Computed values

Crystal, Space group, System, Method, Remark, Result
IGZO (InGaZnO4), "P2/m, monoclinic", "Zn–N complex (Zn_Ga–N_O), Ga and Zn ordered in rows, charge +3, spin 1/2, on the O site with 1 Ga and 3 In at a mean 2.15 Å, about C1 symmetry, nucleus: In with 6 O at 2.12 to 2.32 Å, 3.07 Å from the atom with the most spin", HSE, -, e²Qq/h of ¹¹⁵In 185 MHz; asymmetry parameter η 0.53; Voronoi spin population of the atom 0.003 electrons; local s-channel spin population (PAW-sphere projection) 0.002 electrons; net p-electron spin within the atom's projector augmented-wave sphere 0.001 electrons; atomic d spin population ρ_d (PAW sphere) 0.001 electrons
amorphous SiO2 with 4.1 OH per nm², -, "H2O adsorbed on a full inhibitor layer of butylphosphonic acid (bound by BuPO3H2 + OH* → PC4H10O3* + H2O; 3.4 per nm²), 1.45 nm² cell", transition-state theory on rev-vdW-DF2//r2SCAN+rVV10, r2SCAN+rVV10 missed its lab check on layers' densities and losses; one patch of a glass that a learned potential made; the slab has a lower form, k_B T² d ln k_des/dT for molecular desorption at 250 °C 0.77 eV; common logarithm of k_des in s⁻¹ for the molecularly adsorbed species leaving intact at 150 °C 6.9; common logarithm of k_des in s⁻¹ for the molecularly adsorbed species leaving intact at 250 °C 8.7; common logarithm of k_des in s⁻¹ for the molecularly adsorbed species leaving intact at 350 °C 9.9; common logarithm of k_des in s⁻¹ for the molecularly adsorbed species leaving intact at 450 °C 10.7
Ru(PF3) adsorbed on Ru(0001), -, -, rev-vdW-DF2, a bond is so stretched that an adsorbate may be little more than its pieces; a ligand is bound by another atom than usual, nearest-neighbor distance from adsorbate Ru to surface Ru 2.37 angstrom; nearest surface Ru distance from adsorbate P 2.19 angstrom; longest F–P bond in the adsorbed species 1.64 angstrom
Pca2₁ HfO2, -, "(111) film, biaxial strain ε = +3%, uniform switching, spacer layer becoming polar and polar layer becoming spacer", r2SCAN+rVV10, this method missed its lab check; real films switch at far lower fields, "forward-switching intrinsic E_c, from the steepest gradient of the energy–polarization path 11.1 MV/cm; E_c (intrinsic, max. path slope, backward) 11.1 MV/cm"
hydroxyl-covered (0001) face of alpha-Al2O3 with 15.3 bridged OH groups/nm², -, "band of the O-H stretch of OH bonded to two Al (the higher in wavenumber of 2 such; 2 modes per cell) at the reacting site before the step O-H* + Hf(MeCp)2Me(OMe) → O-Hf(MeCp)2(OMe)* + CH4, 1.4 nm² per periodic cell", GGA-PBEsol, such values missed their lab check in r2SCAN+rVV10, intensity-weighted band centre (harmonic) 3757 cm^-1
"OH/NH-terminated β-Si3N4(0001) (6.0 and 6.0 nm⁻², respectively)", -, "recoil ejection of H from the surface, T = 0 K, cell area A = 1.50 nm², E_recoil = 7.51 eV, outward and ⊥ surface, H bound to 1 surface O, height −0.07 Å relative to the topmost atom, single trajectory", r2SCAN molecular dynamics, -, "maximum restoring force on the H atom 5.39 eV/Å; outward z-displacement of H at max. force 1.23 angstrom; angle between the flight direction and the surface normal as the H comes clear 65 degrees; E_kin,∥(H) on clearing the surface 1.71 eV; lattice kinetic energy as the departing H atom clears the slab 0.16 eV; maximum atomic displacement in the slab as the H atom clears the surface 0.31 angstrom"
Σ3 [1-10] asymmetric tilt CSL boundary joining the (110) and (114) planes in diamond-cubic silicon, -, -, HSE, "from thin grains and few k-points, so it can be tenths of an eV off; may depend on the cell's size", computed bandgap 0.71 eV; highest occupied level vs. bulk VBM 0.30 eV; lowest unoccupied level minus the bulk CBM -0.11 eV
clean Si0.5Ge0.5(001)-2×1, -, "band of the Si-H stretch of SiH bonded to two Cl and Si (one mode per cell) at the reacting site after the step SiH2Cl2(g) → SiHCl2* + H* (at the two atoms of one dimer (bare Si and bare Si)), 2.5 nm² per periodic cell", GGA-PBEsol, "not checked against measurements; the product may have lower forms; rough, from few k-points", "I_IR per cell (in-plane, x + y) 140 km/mol"